Simulation summary

LaYBi2 [R-3m] by HSE06 (remark: without LO-TO splitting) → highest phonon wavenumber at q = 0 (without LO–TO splitting) 161 1/cm
Zn3Ga3SbAs2S3 [Cm] by PBEsol+D3(BJ) (remark: doubtful: it includes the strain energy of another functional's geometry) → formation enthalpy -0.5 eV per atom
BaMg<sub>2</sub>N<sub>2</sub> [P-3m1, No. 164], at 9 GPa by GGA-PBEsol (remark: without LO-TO splitting) → highest phonon wavenumber at q = 0 (without LO–TO splitting) 516 1/cm
Li<sub>12</sub>Sb<sub>3</sub>As [Pm-3m, No. 221] by r²SCAN → formation enthalpy -0.8 eV per atom